baddeleyite (ZrO$_{2}$), Ge at the Zr position adjacent to Ta at the Zr position, q = +1 by DFT-r2SCAN (remark: such values missed their lab check, which had only other elements) -> ΔE$_{B}$(Zr 3d) w.r.t. perfect bulk (initial-state approx., 1 atom, 3.1 Å from defect center) 0.46 eV, ΔE$_{B}$(Zr 3d) w.r.t. perfect bulk (initial-state approx., 1 atom, 4.1 Å from defect center) 0.20 eV, ΔE$_{B}$(Zr 3d) w.r.t. perfect bulk (initial-state approx., 1 atom, 4.4 Å from defect center) 0.08 eV
ordered Hf$_{0.5}$Zr$_{0.5}$O$_{2}$ (Pc), Y at the Hf position adjacent to H at an interstitial site, polar o-phase, (001) planes stacked Hf/Zr/Hf/Zr, q = 0 by DFT-r2SCAN (remark: such values missed their lab check, which had only other elements) -> ΔE$_{B}$(Zr 3d) w.r.t. perfect bulk (initial-state approx., 1 atom, 2.7 Å from defect center) 0.01 eV, ΔE$_{B}$(Hf 4f) w.r.t. perfect bulk (initial-state approx., 1 atom, 3.0 Å from defect center) 0.11 eV, ΔE$_{B}$(Hf 4f) w.r.t. perfect bulk (initial-state approx., 1 atom, 4.1 Å from defect center) -0.01 eV